At the r2SCAN+rVV10 level, a single W adatom on Cu(111) with 0.25 ML Au substituted into the top layer (remark: the added element's arrangement is assumed) shows an energy change on swapping places with a surface atom of -1.615 eV.
According to r2SCAN+rVV10, a single Co adatom on Al(111) with Cu in a quarter of its top layer (remark: a lower site may have been missed; the adatom is metastable, as it's lower once it enters or rearranges the surface; functionals disagree on its spin; the added element's arrangement is assumed) has an energy change on swapping places with a surface atom of -0.831 eV.
According to r2SCAN+rVV10, a single W adatom on Mo(110) with 0.25 ML Cu substituted into the top layer (remark: the added element's arrangement is assumed) has an energy change on swapping places with a surface atom of -1.894 eV.